Calculated properties

Calculations on Rh in place of one Ti atom in the top plane of the Si/Ti-terminated C54-TiSi2(131) surface (axes a < b < c) with RPBE on rescaled rev-vdW-DF2 geometries (remark: the same calculation in rev-vdW-DF2 missed its lab check on pure metals) yield a substitutional energy of Rh at the Ti site (μ_Rh and μ_Ti from the pure solids) of -0.98 eV and a segregation energy E$_{seg}$ with respect to the same type of site at a depth of 4.6 Å (negative if this site is favoured) of -1.26 eV.
Calculations on the gas-phase oxidative addition Ru(Me-amd)2(CO) + Si2H6 → Ru(Me-amd)2(SiH3)2(CO) (Me-amd: N,N'-dimethylacetamidinate) with ωB97M-V//ωB97X-D3(BJ) (remark: this method missed its lab check on transition metals' reaction enthalpies; a species has a lower, rearranged form; the bond is only partly broken in the product) yield a molar reaction enthalpy Δ$_{r}$H at T = 298 K of -129.1 kJ/mol, a free enthalpy of reaction Δ$_{r}$G at 100 °C and 1 bar of -52.1 kJ/mol, a free enthalpy of reaction Δ$_{r}$G at 200 °C and 1 bar of -32.4 kJ/mol, a free enthalpy of reaction Δ$_{r}$G at 300 °C and 1 bar of -13.1 kJ/mol and a free enthalpy of reaction Δ$_{r}$G at 400 °C and 1 bar of 5.9 kJ/mol.
Calculations on the gas-phase reaction MoOBr4 + NH3 → MoOBr3(NH2) + HBr with transition-state theory on r2SCAN-D4//ωB97M-V (remark: not checked against measurements; the saddle lies below the separated products; the program warned about an electronic state; the barrier from the reactants' complex may be much higher) yield a log10(k′/s⁻¹), with k′ the pseudo-first-order rate constant at 100 Pa co-reactant and 200 °C of -0.8, a log10(k′/s⁻¹), with k′ the pseudo-first-order rate constant at 100 Pa co-reactant and 300 °C of -0.3 and a log10(k′/s⁻¹), with k′ the pseudo-first-order rate constant at 100 Pa co-reactant and 400 °C of 0.1.
With BEEF-vdW on rev-vdW-DF2 geometries, we obtain for an ordered monolayer of the sulfonic acid C6H6O3S (R-SO3H → RSO3* + H*, R = phenyl, H* on a surface anion) on bare α-Al$_{2}$O$_{3}$(1$\bar{1}$02) slab (remark: not checked against measurements; a small difference, which magnifies errors) a grafting energy per additional molecule between grafting densities of 2.74 and 4.11 nm⁻² (negative = favourable) of -2.9 eV.
Calculations on the band of the rock of CH3 bonded to Ga (mixed with the bend of SiH bonded to three Si; the 3rd highest in wavenumber of 3 such; one mode per cell) at the reacting site after the step Ga(CH3)3(g) → Ga(CH3)2* + CH3* (at two bonded surface atoms (bare Si and bare Si)) on otherwise H-terminated Si(110) (1.3 nm² per periodic cell) with rev-vdW-DF2 (remark: the product may have lower forms) yield a ν̃_harm of 607 1/cm.
With harmonic transition-state theory on r2SCAN+rVV10//rev-vdW-DF2, we obtain for I transfer to the surface (SiH$_{2}$I$_{2}$* → SiH$_{2}$I* + I*) on the Si-terminated NiSi$_{2}$(111) slab with a preadsorbed Cl layer of 7.8 atoms nm⁻² (slab cell with a surface area of 1.15 nm²) (remark: the same calculation in rev-vdW-DF2 missed its lab check on clean surfaces' barriers; the barrier may be too high, as the path starts above the reactants' lowest state; the surface itself rearranges; the layer rearranges into a higher form than its reference, and a lower one may exist) a log₁₀ of the forward rate constant k$_{f}$ (s⁻¹) at 200 °C of -20.9, a log₁₀ of the forward rate constant k$_{f}$ (s⁻¹) at 300 °C of -15.2, a log₁₀ of the forward rate constant k$_{f}$ (s⁻¹) at 400 °C of -11.2 and a log10 γ (reaction probability per gas-phase collision with the surface, no blocking by the layer, 300 °C) of -29.4.
With HSE06, we obtain for near-interface oxygen vacancy in a-La$_{2}$O$_{3}$/a-HfO$_{2}$ (3.2 Å from interface 2 in a-HfO$_{2}$, coordinated by 3 Hf) (remark: one site in one model; this method missed its lab check) an effective correlation energy U (negative for negative-U behavior), charge state 0 of 0.59 eV and an effective correlation energy U (negative for negative-U behavior), charge state -1 of 0.16 eV.
Calculations on Zn on Ga's site next to a vacancy of As in zinc-blende GaAs (F-43m) (in its lowest form at each charge) with HSE06 yield a change in defect formation energy at -1.5% volumetric strain under hydrostatic deformation, charge state 0 of -74 meV, a change in defect formation energy at +1.5% volumetric strain under hydrostatic deformation, charge state 0 of 56 meV, a formation energy shift for q = 0 under -2% in-plane biaxial strain on (001), energetically preferred orientation of -270 meV, a formation energy shift for q = 0 under +2% in-plane biaxial strain on (001), energetically preferred orientation of -2 meV, a ΔE$_{form}$ (-1% strain, uniaxial stress ∥ [110], q = 0, most stable orientation) of -109 meV and a ΔE$_{form}$ (+1% strain, uniaxial stress ∥ [110], q = 0, most stable orientation) of -5 meV.
With HSE06, we obtain for an O vacancy with added NH near the a-SiO$_{2}$/a-InGaZnO$_{4}$ interface (2.2 angstroms inside the InGaZnO$_{4}$ (amorphous) from interface 1) (remark: one site in one model) a total spin magnetization in charge state 0 of 0.00 μ_B.
Calculations on Ru substituting for Ti at the coincidence interface of C54 TiSi2(001) with Ti-terminated TiN(111) (area per solute 1.38 nm², commensurate at 7:19 surface cells, twist angle of 4.2°, in-plane strains of -3.1% and -3.6% in TiN, lattice axes labelled a < b < c) with RPBE (remark: not checked against measurements; an idealized interface, with no sites tried inside the TiN; the host has moments that may be an artifact; the interface was relaxed in a higher electronic state) yield an energy of the solute at its most stable segregation site minus that on a substitutional site in bulk TiSi$_{2}$ of -1.02 eV.
With ωB97M-V/SMD//B3LYP-D4, we obtain for the first transition state in the aqueous oxidation of the Si-H bond of Si(OH)-H on an edge of a ten-atom cage cut from silicon and capped with H, as on a (100) face (a cluster model of silicon) by H2O2 with HCl (3 further explicit waters, etchant at 1 mol/L, its parts already together, multistep oxidation; at this point: Si-O forms and H transfer) a Si-H WBO (bond to leaving group) of 0.93, an intrinsic atomic orbital (IAO) charge on the Si center of 0.64 e, a partial charge on the leaving hydrogen from intrinsic atomic orbital analysis of -0.11 e and a forming-bond Si–O Wiberg index of 0.14.
With r2SCAN, we obtain for an O atom (bonded to 2 Ga; 3.21 Å from the defect) at interstitial H (charge +1; as a hydroxyl; nearest metals Ga at 2.4 Å, Ga at 2.7 Å, Ga at 3.1 Å, Ga at 3.3 Å and Ga at 3.3 Å) in amorphous-phase Ga$_{2}$O$_{3}$ (remark: such values missed their lab check; a learned potential made the glass) a ¹⁷O C_Q of 5.66 MHz and an EFG asymmetry parameter η of 0.80.